Crystal  Symmetry  Method  Second-order elastic constant C11 [GPa]  Second-order elastic constant C12 [GPa]  Second-order elastic constant C44 [GPa]
WRuAgAl  F-43m  PET-OMAD-S (machine-learned potential)  203.3  212.9  46.04